DFT results

## NbAs (I41md)
DFT-LDA results
unit-cell edge length a: 3.423 Å
lattice parameter c: 11.54 Å
density: 8.246 g/cm^3
average nearest-neighbor distance: 2.591 Å
experiment: a = 3.452, c = 11.68 Å (NbAs type), density = 7.93 g/cm³ (tetragonal)

## WMoO6 (P4mm), under 3 GPa pressure
GGA-PBE results
unit-cell edge length a: 5.313 Å
lattice parameter c: 3.989 Å
density: 5.542 g/cm^3
average nearest-neighbor distance: 1.819 Å
d_max from W to its first coordination shell: 1.905 Å
volumetric strain: -2.547 %